1. CdHg2Se3 (Imm2): DFT (PBEsol) ΔH_f -0.32 eV per atom
2. MnFeIrNi₅ (Pmm2, orthorhombic): BLYP (remark: doubtful: it includes the strain energy of another functional's geometry) ΔH_f -0.03 eV per atom